First-principles data

| formula | space group | method | computed band gap [eV] | measured |
|---|---|---|---|---|
| In4RbI5 | I4/m | r²SCAN+rVV10 | 1.80 | - |
| chalcopyrite AgInSe2 | I-42d | AM05 | 0.00 | band gap 1.24 eV (chalcopyrite, 300 K) |
| Cu2Al2S2TeSe | P1 | PBEsol | 1.09 | - |
| Bi2InCa | C2/m | HSE06 | 0.00 | - |